DFT results

In₃S₄ (space group Fd3̄m), uniaxial strain ε = +0.5% along [001] by r2SCAN-L -> electronic density of states near the Fermi level (within about 0.4 eV) 0.346 states/eV per atom
GaAl3P3As (space group P3m1) by DFT (PBEsol) -> calculated E_gap 1.38 eV
AgInS2 (space group R-3m) by r2SCAN meta-GGA -> enthalpy of formation -0.55 eV atom⁻¹
In₃Np (space group Pm3̄m) by HSE06 hybrid DFT -> calculated E_gap 0.00 eV
Ga8Si3GeO4 (space group C2) by r2SCAN meta-GGA -> lattice parameter a 7.126 angstrom, b lattice parameter 10.52 angstrom, lattice parameter c 7.128 angstrom, density 4.840 g/cc, average nearest-neighbor distance 2.148 angstrom, conventional unit-cell parameter β 90.11 °
AgCo₂NiRu₂ (space group Amm2) by BEEF-vdW (remark: doubtful: it includes the strain energy of another functional's geometry) -> enthalpy of formation 0.38 eV atom⁻¹
Co₄NiPt₂Ru (space group R3̄m) by BEEF-vdW (remark: doubtful: it includes the strain energy of another functional's geometry) -> enthalpy of formation 0.15 eV atom⁻¹
AlCu₂GaY (space group I4mm) by vdW-DF2 -> cell volume per atom 18.6 Å³/atom
Pb₅Se₇SnZn (space group R3m) by DFT (PBEsol) -> cell volume per atom 26.5 Å³/atom
CrO₄Zn₂ (space group C2/c), at the lattice parameters of Zn₂WO₄ by HSE06 hybrid DFT -> average nearest-neighbor distance 1.813 angstrom, ⟨d⟩ from the Cr site to its 4 NNs 1.769 angstrom
O₈Si₂SnZr (space group I4̄), (001) plane strained biaxially by +1.5% by r2SCAN meta-GGA -> strong-absorption onset (α = 10 μm⁻¹) 4.253 eV, reflectance at 589 nm 12.09 %, real part of the complex refractive index at 589 nm 2.066, k at 589 nm 0.000, real part of the complex refractive index at 193 nm 2.293, k at 193 nm 0.461
MgO₂Sr (space group Cmcm) by MACE-MPA-0 (machine-learned potential) (remark: without LO-TO splitting) -> highest-frequency Γ mode without LO–TO splitting 636 1/cm
ordered In₀.₂₅Al₀.₇₅P₀.₇₅As₀.₂₅ (space group Pmm2) by MS2 -> cell volume per atom 22.2 Å³/atom
GeSb₂Zr₆ (space group P6̄2m), P6̄2m chemical order, 42% hetero-pairs by DFT (PBEsol) -> electronic density of states near the Fermi level (within about 0.4 eV) 0.615 states/eV per atom
Sr2ScRuO6 (space group C2/m) by r2SCAN meta-GGA -> cell volume per atom 12.7 Å³/atom
Al₂CuPtTi₂ (space group P6̄m2), uniaxial strain ε = -2.4% along [11̄00] by HSE06 hybrid DFT -> calculated E_gap 0.00 eV